niobium molybdenum germanide NbMoGe4 [No. 26] / DFT-PBEsol / lattice parameter a: 3.437 Å / lattice parameter b: 8.762 Å / c-axis lattice parameter: 6.393 Å
HfTa4NbC6 [P2/m] / DFT-PBEsol / lattice parameter a: 5.474 Å / lattice parameter b: 3.161 Å / c-axis lattice parameter: 7.733 Å
rutile VO2 [No. 136], zirconium atom occupying a vanadium lattice site, 1 in 8 / DFT-PBE / lattice parameter a: 4.616 Å / c-axis lattice parameter: 2.906 Å / average nearest-neighbor distance at the 6-coordinate dopant site: 2.085 Å / ΔV_atom/V_atom: 3.832 %
Al3InN4 [Pm-3m], Pb substituting for In, 1 in 4 / DFT-PBE / lattice parameter a: 4.327 Å / average nearest-neighbor distance at the 6-coordinate dopant site: 2.216 Å / ΔV_atom/V_atom: 2.968 %